Simulation summary

When interstitial Cr in CaF2 in Fm-3m is calculated with r2SCAN with HSE06 band edges (remark: a lower state may be missing; an unsure finite-size correction; such peaks were too low in GaN), the luminescence peak if a centre of charge +1 captures a hole radiatively is 3.50 eV.
When orthorhombic antipolar Hf0.75Zr0.25O2 (space group No. 61, Pbca) containing magnesium on 3.12% of its cation sites and charge-balancing oxygen vacancies on 1.56% of its O sites (fully relaxed, single Hf23Zr8MgO63 SQS) is calculated with r2SCAN+rVV10, the unit-cell volume per cation site is 33.09 Å3.
We ran HISS on a Si vacancy near the interface of nitrided SiO2 on the polar faces of 4H-SiC (3.2 Å into the 4H-SiC from interface 1, the Si face, (0001), of 4H-SiC against nitrided SiO2, at a site bonded to 4 C, Fermi level at the VBM of 4H-SiC, against Si) (remark: one site in one model; the defect moves or rebonds away from this site; a broken-symmetry spin state; not checked against measurements) and found that its ΔEf, charge state 0 is 7.30 eV.
When amorphous MgAl2O4 with one added Rh atom (total charge 0, sample mean over the set of cells) is calculated with r²SCAN (remark: not checked against measurements; a learned potential made the glass; a lower path may be missing), the ΔE‡ for 10 Å migration from the lowest-energy site is 2.21 eV.
When Cu diffusion along the coincidence interface of Ir(111) with N-terminated TiN(111) (matched at 16:13 surface cells, rotated by 13.9°, TiN strained by 0.8% and 0.8%) is calculated with RPBE (remark: the same calculation in r2SCAN missed its lab check; an idealized interface), the energy of Cu in the substitutional position above its ground-state configuration there is 0.04 eV and the interstitial or interstitialcy Cu defect energy, with the most stable Cu state there as zero is 0.00 eV.
When the transition state for H penetration into the Ru(10-11) surface (most weakly bound H adatom at a coverage of 15.1 atoms/nm² (10 per cell), the rest remaining adsorbed, between its most stable surface site and its most stable subsurface site within 2.15 Å of the surface) is calculated with rev-vdW-DF2 (remark: the saddle leads to a state with another adatom moved), the H vib. freq. (fixed host, lower of 2 modes ⊥ to path) is 1655 1/cm and the H vib. freq. (fixed host, higher of 2 modes ⊥ to path) is 2101 1/cm.
When a Ga atom (bonded to 4 O; 3.99 Å from the defect) at interstitial H (charge -1; as a hydroxyl; nearest metals Ga at 2.4 Å, Ga at 2.8 Å, Zn at 2.8 Å, In at 2.9 Å and In at 3.1 Å) in amorphous 2:3:1 indium-gallium-zinc oxide is calculated with r²SCAN (remark: such values missed their lab check; a learned potential made the glass; it may ionize in a larger cell; metals trap two of the electrons, and in HSE06 such forms are almost never as stable as charge +1; includes a lasting rearrangement of the glass), the ⁷¹Ga NMR quadrupolar coupling parameter C_Q is -10.6 MHz and the EFG asymmetry parameter η is 0.46.
When an O atom (of a hydroxyl; neighbours Ga at 1.90 Å (which has 4 O), Zn at 2.08 Å (4 O), Zn at 2.26 Å (5 O); H at 1.012 Å; 1.01 Å from the defect) at interstitial H (charge +1; as a hydroxyl; nearest metals Ga at 2.4 Å, Zn at 2.4 Å, Zn at 2.5 Å, Ga at 2.6 Å and Zn at 2.7 Å) in amorphous Ga-Zn oxide (Ga:Zn = 1:5) is calculated with LAK with a full core hole on r2SCAN geometries (remark: such values missed their lab check; a learned potential made the glass), the O K-edge absorption onset shift relative to the same atom without the defect is 1.93 eV and the defect-induced shift of the same atom's O K-edge absorption centroid is 1.10 eV.
We ran optB88-vdW//rev-vdW-DF2 on the reaction Ti(CH3CH(CH3)O)4* → Ti(CH3CH(CH3)O)3(CH3C(CH3)O)* + H* on Si/Ti-terminated C54-TiSi2(131) (axes a < b < c) (remark: the same calculation in rev-vdW-DF2 missed its lab check) and found that its forward barrier Ea,fwd, referenced to the adsorbed reactant is 1.32 eV and its transition-state energy relative to the gas-phase reactant is -2.69 eV.
When a surface Al atom (bonded to 3 N, and to C of the adsorbate; 1.7 Å below the adsorbate-free surface's top heavy atom; Al-N 1.90 to 1.91 Å, Al-adsorbate C 2.08 Å) beside intact adsorbed GaMe3 on (0001) surface of AlN with three fluorine atoms for every four outermost aluminum atoms (coverage 1.00 × 10¹⁴ cm⁻²) is calculated with HSE06 ΔSCF on r2SCAN+rVV10 geometries (remark: its lab check passed, but had no case like this; the slab has an unscreened polarization field; the slab's own field lowers the top's lines by roughly 0.55 eV against the substrate's; at best metastable, as a reacted form is lower; a bond of the surface opens), the Al 2p3/2 relative binding energy (substrate line set to zero) is -0.14 eV.
We ran HSE06 on Re on Al's site in alpha-Al2O3 in R-3c (charge +2, spin 1, about C1 symmetry, nucleus: Al with 6 O at 1.84 to 1.96 Å, 3.33 Å from the atom with the most spin, the higher in axial coupling's size of 2 such) (remark: the isotropic part lacks core polarization) and found that its ²⁷Al isotropic hyperfine coupling constant is 8.89 MHz and its ²⁷Al anisotropic hyperfine constant b (A∥ = a + 2b) is 1.11 MHz.
When a freestanding 3.95-nm-thick (110)-oriented thin film of cubic Ir in No. 225 (29-atomic-layer-thick film) is calculated with RPBE on rescaled r2SCAN geometries (remark: this method missed its lab check on elements' work functions), the WF is 4.77 eV.
We ran r2SCAN+rVV10 + transition-state theory with a kT/h prefactor on a Ge dangling bond backed by two Si and one Ge near the interface of SiO2 on relaxed Si0.75Ge0.25(001) (1.4 Å into the Si0.75Ge0.25 from interface 1, total charge 0, reaction: Ge• + HF → Ge-F + H) (remark: one path at one site in one model; the released atom ends up bonded, not free; not checked against measurements) and found that its base-10 logarithm of the zero-point-corrected forward rate in s⁻¹ at 125 °C is -5.6, its base-10 logarithm of the zero-point-corrected forward rate in s⁻¹ at 400 °C is 2.2, its log10(k_rev/s⁻¹) with zero-point energy correction at 125 °C is 0.2 and its log10(k_rev/s⁻¹) with zero-point energy correction at 400 °C is 5.6.
We ran harmonic transition-state theory on optB88-vdW//rev-vdW-DF2 on Al(CH3)2* → Al(CH3)* + CH3* on the Al/Co-terminated CoAl(110) surface with 14.3 preadsorbed Al atoms/nm² (periodic surface cell of 0.91 square nanometres) (remark: the same calculation in rev-vdW-DF2 missed its lab check on clean surfaces' barriers; an adsorbed state may be short-lived; no saddle, as the path falls straight to the products) and found that its log10 kf(200 °C) in s⁻¹ is 12.0, its log10 kf(300 °C) in s⁻¹ is 12.0 and its log10 kf(400 °C) in s⁻¹ is 12.0.
When interstitial H in amorphous SnO2 (156-atom sample no. 2) is calculated with HSE06 (remark: a learned potential made the glass; the activation energy is too high, to judge by measurements on In-Ga-Zn oxides), the long-range diffusion barrier relative to the most stable site, q = +1 is 1.63 eV.
When a C atom (in C4H10AlO; bonded to 3 H and Al) of reacted AlMe2(OiPr) (split into C4H10AlClO (with Cl from the slab, with no bond to the surface) and CH3 (on Si)) on fully Cl-covered Si(111) (one terminal Cl per top Si) (coverage 0.87 × 10¹⁴ cm⁻²) is calculated with PBEsol ΔSCF on r2SCAN+rVV10 geometries (remark: not checked against measurements; other products may be lower), the C 1s core-level shift with respect to C bound to 3 H and Al in gaseous dimethylaluminum isopropoxide is -0.70 eV.
We ran r²SCAN on nitrogen on the oxygen site (NO) in cubic In2O3 (total magnetic moment 0 μB for q = +5 and 1 μB for q = +4) (remark: it has rearranged away from the named sites; an unsure charge correction; one charge would lose its carrier to a band; the same atoms are lower as another defect; such energies were too low in their lab check) and found that its photon energy of vertical emission on electron capture at charge +5, if radiative is 1.06 eV.
We ran RPBE on diffusion of N along the Mo(110)–TiN(111) coincidence boundary, TiN being Ti-terminated (coincidence-site match of 14:13 surface cells, θ = 0.8°, TiN strain 0.2%, -2.7%) (remark: the same calculation in r2SCAN missed its lab check; an idealized interface) and found that its activation enthalpy of diffusion in the [-111] direction, including any defect formation enthalpy is 2.04 eV, its activation enthalpy of diffusion in the [1-12] direction, including any defect formation enthalpy is 2.04 eV, its change in diffusion activation energy from bulk to boundary (direction of lowest activation energy) is 1.36 eV and its lowest grain-boundary diffusion activation energy relative to bulk, including the segregation energy is -1.23 eV.
When the aqueous cleavage of the Ti-O bond of Ti(OH)2F-OTi(OH)3 (a cluster model of TiO2) by HF (3 further explicit waters, etchant at 1 mol/L, a path on which the metal first binds the new group) is calculated with ωB97M-V/C-PCM//B3LYP-D4 (remark: this method missed its lab check; the change with temperature is unreliable; the metal has fewer neighbors than in many solids, so may react far more easily than its film; the metal may hold too few waters; ωB97M-V's barriers on metals are below measured ones; forms with a further bridge, which can be much lower, were left out), the log10 of the reaction rate per bond in 1/s from the Eyring equation at 80 °C with 1 M etchant is 3.4.
When thermal ALD of Ti5Si3 on Si/Ti-terminated Ti5Si3(0001) using TiF4, SiHCl3 and H2 in sequence (doses: 10 Pa for 2 s then 100 Pa for 10 s then 100 Pa for 10 s, with 5 s purges) is calculated with a mean-field microkinetic model on RPBE//rev-vdW-DF2 (worse than guessing on published processes) (remark: this model missed its lab check; some by-products' volatility is assumed; etching; that may be false, as this functional puts deposition too far uphill; the amount may depend on the film's assumed reach), the net Si deposition per ALD cycle at 300 °C is -5.6 atoms/nm², the net Ti deposition per ALD cycle at 300 °C is -9.4 atoms/nm², the net Si deposition per ALD cycle at 400 °C is -5.6 atoms/nm² and the net Ti deposition per ALD cycle at 400 °C is -9.4 atoms/nm².
When the aqueous cleavage of the Si-O bond of Si(OH)2F-OSiH3 (a cluster model of SiO2) by HF (1 further explicit water, etchant at 1 mol/L, an alternative to the lowest path found, associative path) is calculated with LC-ωPBE-D3(BJ)/SMD//B3LYP-D4 (remark: this method missed its lab check; a structure keeps a stray imaginary mode), the effective activation Gibbs energy at 25 °C (maximum rise above the lowest preceding minimum, reactants included) is 63.8 kJ mol⁻¹.
When a freestanding 1.02-nm-diameter nanowire oriented along the [100] direction of cubic Al1 Nb3 in No. 223 (24-atom Al6Nb18 repeat unit, axial transport at 300 K) is calculated with PBEsol on rescaled r2SCAN geometries (remark: not checked against measurements), the ballistic conductance at E − EF = -0.2 eV is 3.29 G₀, the ballistic conductance at E − EF = -0.1 eV is 3.49 G₀, the ballistic conductance at E − EF = +0.1 eV is 4.14 G₀ and the ballistic conductance at E − EF = +0.2 eV is 3.27 G₀.
We ran RPBE on r2SCAN geometries on one impact of a neutral 50 eV Ar atom on reconstructed amorphous SiO2 with F (impacting along the normal, in-plane distances 0.81 Å from the uppermost F and 1.47 Å from Si 1.3 Å below the top, at 0 K, when the force on the projectile peaks) (remark: not checked against measurements; one trajectory, not a mean; a learned potential made the glass) and found that its potential energy V (zero for the slab at rest with the projectile far away) is 14.16 eV.
We ran rev-vdW-DF2 on Hf(HI)NI2* dissociation into HfNI2* and HI* on the Hf/N-terminated HfN(100) surface (remark: freeing the products takes more than this barrier; a reactant or product has no intact minimum) and found that its stretched Hf-I bond length in the TS geometry (bond breaking) is 3.70 Å, its modulus of the imaginary harmonic frequency of the transition structure on a rigid slab is 39 1/cm, its net Bader charge of the adsorbate at the transition state is -1.01 e and its ZPE correction to the forward barrier is 0.00 eV.
We ran HSE06 on Sc on Zr's site next to interstitial H in monoclinic ZrO2 in P21/c (charge +1, spin 1/2, about C1 symmetry, nucleus: Sc with 7 O at 2.11 to 2.27 Å and 1 H at 2.28 Å, part of the defect, 2.27 Å from the atom with the most spin) (remark: transition-metal guests' couplings missed their lab check; a lower, rearranged state exists) and found that its weakest principal component of the scandium-45 hyperfine interaction is -9.75 MHz, its eigenvalue of the hyperfine matrix A(⁴⁵Sc) with the middle absolute value is -10.2 MHz, its principal ⁴⁵Sc hyperfine coupling constant (largest in magnitude) is -10.9 MHz and its core-polarization contribution to the ⁴⁵Sc isotropic hyperfine coupling constant is 1.41 MHz.
We ran rev-vdW-DF2 on SiH3 adsorbed at 1.3 iPr-amd nm⁻² precoverage on the Si-terminated CoSi2(111) surface (1.49 nm² cell, iPr-amd: N,N'-diisopropylacetamidinate) and found that its sum of net atomic Bader charges over the adsorbate is -0.20 e, its ΔWF on adsorption is -0.01 eV and its upper end of the adsorbate's harmonic vibrational spectrum is 2083 1/cm.
We ran transition-state theory on PBEsol with r2SCAN+rVV10's prefactor on an isolated Zn atom on bare Ge(100) with tilted surface dimers in p(2×2) order (remark: the same calculation in r2SCAN+rVV10 missed its lab check on barriers) and found that its adatom hop rate per path along the easy diffusion direction at 25 °C is 2.6e+06 s⁻¹, its adatom hop rate per path along the easy diffusion direction at 100 °C is 4.5e+07 s⁻¹, its adatom hop rate per path along the easy diffusion direction at 250 °C is 1.2e+09 s⁻¹ and its adatom hop rate per path along the easy diffusion direction at 400 °C is 6.9e+09 s⁻¹.
When vanadium on the scandium site in monoclinic Al7 N8 Sc1 in No. 8 (chemically ordered alloy, elemental reservoirs (Δμi = 0 for all species)) is calculated with HSE06 (remark: a hybrid suits this metal reservoir poorly; not checked against measurements), the energy of defect formation with the Fermi level at the gap centre is 1.18 eV, the energetically most favorable charge state, Fermi level halfway between VBM and CBM is 0.00 e, the defect formation energy at the valence band maximum (q = +2) is -3.04 eV, the defect formation energy at the valence band maximum (q = +1) is -1.42 eV, the defect formation energy at the valence band maximum (q = 0) is 1.18 eV and the defect formation energy at the valence band maximum (q = -1) is 6.10 eV.
We ran RPBE on r2SCAN geometries on rhenium diffusion via vacancies in cubic Al2 Pt1 in No. 225 (Al sublattice, paired with V_Al, rich limits at the elemental references or the onset of spontaneous vacancy formation, other compounds not considered) (remark: the same calculation in r2SCAN missed its lab check; a structure wasn't relaxed in its final electronic state; diffusion in real samples may be far faster) and found that its Ea for diffusion, equilibrium cv, Pt-rich is 2.42 eV and its Ea for diffusion, equilibrium cv, Al-rich is 3.73 eV.
When the etch step H(g) → H (on the site's neighbour Si), with the surface's Si-Si parted (the first reaction of H• near the Ge-Si back bond of (*Ge)(*Si)(*SiCl)GeCl) on Cl-terminated Si0.5Ge0.5(100)-(2×1) with one Cl per dimer atom (near the site: one Si that starts bonded to Si at 2.35, Si at 2.37, Si at 2.38 and Ge at 2.41 Å, 1.22 nm² cell) is calculated with r2SCAN+rVV10 (remark: one random arrangement of the alloy), the out-of-plane dipole change per cell with the reaction products still adsorbed (relative to the surface before reaction, positive outwards) is -0.05 e Å.
We ran LAK on r2SCAN geometries on the 84 O atoms in amorphous Ga-Zn-O with Ga:Zn = 1:2 (no defects, quench #6) (remark: such values missed their lab check; a learned potential made the glass) and found that its mean abs(C_Q) of O-17 over all sites is 3.41 MHz, its ⟨abs(C_Q)⟩ of ¹⁷O over the 42 sites with 3 metal–O bonds each is 4.35 MHz and its ⟨abs(C_Q)⟩ of ¹⁷O over the 42 sites with 4 metal–O bonds each is 2.47 MHz.
When the reaction AlCl3* → AlCl2* + Cl* on Al-terminated RuAl(100) precovered with 13.0 F per nm² (1.07 nm² cell) is calculated with harmonic transition-state theory on r2SCAN+rVV10//rev-vdW-DF2 (remark: the same calculation in rev-vdW-DF2 missed its lab check on clean surfaces' barriers; the barrier may be too high, as the path starts above the reactants' lowest state; the saddle has no imaginary mode on a rigid slab; the surface itself rearranges; the layer rearranges into a higher form than its reference, and a lower one may exist; any barrier to entering the layer is left out; may be too fast, as any rise to the separated fragments isn't counted), the common logarithm of the reaction probability per surface collision from the gas phase at 300 °C, layer blocking not included is 0.0.